Calculated properties

formula  case  method  remark  result
HfCp(NMe2)3 adsorbed on bare β-Mo2N(001)  coverage 0.69 per nm², intact  rev-vdW-DF2  the surface is metastable, as it has a lower form  length of the shortest adsorbate-to-surface N-Mo bond 2.26 Å
N2O adsorbed on the clean Mo(110) surface  coverage 0.89 per nm², intact  r2SCAN+rVV10  a lower site may have been missed; at best metastable, as a reacted form is lower in r2SCAN+rVV10  length of the shortest adsorbate-to-surface N-Mo bond 2.08 Å; length of the shortest adsorbate-to-surface O-Mo bond 2.02 Å; largest change in N–O bond distance upon adsorption 0.278 Å; largest Δr(N–N) upon adsorption 0.239 Å